DFT results

formula	symmetry	case	functional	remark	result
TaTiW2Co8	P3m1	-	DFT-PBEsol	-	C33 492.0 GPa; C44 83.13 GPa; ν_VRH 0.315; longitudinal wave speed cL in a polycrystal 5.958 km s⁻¹; transverse elastic wave velocity in the polycrystal 3.099 km s⁻¹; Debye temperature from elastic constants 453.9 K
Al2PSb	P3m1	on the lattice of Ga2PSb	DFT-PBEsol	-	C33 142.3 GPa; C44 26.23 GPa; ν_VRH 0.292; longitudinal wave speed cL in a polycrystal 5.694 km s⁻¹; transverse elastic wave velocity in the polycrystal 3.084 km s⁻¹; Debye temperature from elastic constants 354.4 K
ScRuAl5	P4/mmm	-	DFT-r2SCAN	-	C33 189.3 GPa; C44 86.94 GPa; ν_VRH 0.230; longitudinal wave speed cL in a polycrystal 7.208 km s⁻¹; transverse elastic wave velocity in the polycrystal 4.270 km s⁻¹; Debye temperature from elastic constants 548.2 K
BaMgAg2Nb2O8	P-3	-	DFT-PBEsol	-	C33 131.3 GPa; C44 28.00 GPa; ν_VRH 0.351; longitudinal wave speed cL in a polycrystal 4.775 km s⁻¹; transverse elastic wave velocity in the polycrystal 2.290 km s⁻¹; Debye temperature from elastic constants 315.8 K
zirconium diselenide (ZrSe2)	R-3m	-	DFT (LDA)	-	C33 40.50 GPa; C44 3.94 GPa; ν_VRH 0.303
Al6N5P	R3	-	DFT-HSE06	-	C33 326.1 GPa; C44 91.65 GPa; ν_VRH 0.256; empirical-model Hv 15.64 GPa; longitudinal wave speed cL in a polycrystal 10.07 km s⁻¹; transverse elastic wave velocity in the polycrystal 5.771 km s⁻¹
LiNbPt2	P4/mmm	-	DFT-PBEsol	doubtful	C33 180.6 GPa
Hf2VGe2	P4/mbm	-	DFT-PBEsol	-	C33 248.7 GPa; C44 128.1 GPa; ν_VRH 0.241; longitudinal wave speed cL in a polycrystal 5.164 km s⁻¹; transverse elastic wave velocity in the polycrystal 3.018 km s⁻¹; Debye temperature from elastic constants 388.8 K
TaNbSSe3	P-3m1	at 8 GPa	HSE06+D3(BJ)	-	C33 191.9 GPa; C44 4.34 GPa; ν_VRH 0.381
Ni2CoAl3	P4/mmm	-	DFT-r2SCAN	-	C33 243.0 GPa; C44 143.1 GPa; ν_VRH 0.278; longitudinal wave speed cL in a polycrystal 7.179 km s⁻¹; transverse elastic wave velocity in the polycrystal 3.981 km s⁻¹; Debye temperature from elastic constants 583.8 K
BeCN2	I-42d	-	DFT-PBEsol	-	C33 432.1 GPa; C44 45.44 GPa; ν_VRH 0.291; longitudinal wave speed cL in a polycrystal 9.027 km s⁻¹; transverse elastic wave velocity in the polycrystal 4.903 km s⁻¹; Debye temperature from elastic constants 773.2 K
RuCu2Al3	P-3m1	-	DFT-PBEsol	-	C33 293.5 GPa; C44 49.04 GPa; ν_VRH 0.318; longitudinal wave speed cL in a polycrystal 6.124 km s⁻¹; transverse elastic wave velocity in the polycrystal 3.162 km s⁻¹; Debye temperature from elastic constants 448.5 K
Y2RuZnC	P4/mmm	-	DFT-PBEsol	-	C33 407.0 GPa; C44 47.39 GPa; ν_VRH 0.266; longitudinal wave speed cL in a polycrystal 5.684 km s⁻¹; transverse elastic wave velocity in the polycrystal 3.208 km s⁻¹; Debye temperature from elastic constants 402.1 K
Hf4ZrS8Te2	P3m1	-	r2SCAN+rVV10	-	C33 35.88 GPa; C44 9.83 GPa; ν_VRH 0.223
La6Co2Pt	P-31m	-	DFT-r2SCAN	-	C33 29.17 GPa; C44 3.11 GPa; ν_VRH 0.361; longitudinal wave speed cL in a polycrystal 2.241 km s⁻¹; transverse elastic wave velocity in the polycrystal 1.044 km s⁻¹; Debye temperature from elastic constants 108.9 K
Ca2Au3Ga	R-3m	on the lattice of Ca2Pd3Ga	DFT-r2SCAN	-	C33 207.3 GPa; C44 41.57 GPa; ν_VRH 0.353; longitudinal wave speed cL in a polycrystal 4.160 km s⁻¹; transverse elastic wave velocity in the polycrystal 1.984 km s⁻¹; Debye temperature from elastic constants 250.1 K